Simulation summary

Crystal	Space group	Case	Theory	Result
V$_2$Pt$_2$S$_6$TeSe	Cm	-	HSE06+D3(BJ)	enthalpy of formation -0.75 eV/atom
α-Ge$_3$N$_4$	-	uniaxial [11$\bar{2}$0] strain of +2.4%	r2SCAN	applied uniaxial stress (σ > 0 for tension) 6.172 GPa
YGa4AlN6	P3m1	-	PBEsol	volume 12.2 Å³/atom
Nb$_2$S	P4/nmm	uniaxial [110] strain of +3%	rVV10	lowest zone-center optical phonon frequency (negative if imaginary) 57.00 cm^-1
Y$_4$In$_3$GaSe$_2$	Pm	+2.4% [010] uniaxial strain, lateral dimensions fixed	PET-OMat-S (machine-learned potential)	lowest zone-center optical phonon frequency (negative if imaginary) 57.18 cm^-1
MgZnO$_2$	P4/nmm	pressurized to 4 GPa	PBEsol on HSE06 bands+SOC	300 K electron mobility averaged over x, y and z 276.1 cm²/Vs; basal-plane electron mobility at 300 K 283.2 cm²/Vs; c-axis electron mobility at 300 K 262.1 cm²/Vs
Y$_2$In$_2$Se$_5$S	Cm	-4.5% [001] uniaxial strain, lateral dimensions fixed	DD-RSH-CAM	theoretical minimum vertical band gap 1.544 eV
Na2La2SSe3	P3m1	-	SevenNet-0+D3(BJ) (machine-learned potential)	elastic tensor component C$_{44}$ 7.40 GPa; Poisson's ratio from the Hill-averaged bulk and shear moduli 0.328; polycrystalline longitudinal elastic wave velocity v$_l$ 3.458 km s⁻¹; aggregate shear-wave velocity V$_S$ 1.750 km s⁻¹; Θ$_D$ (elastic) 193.8 K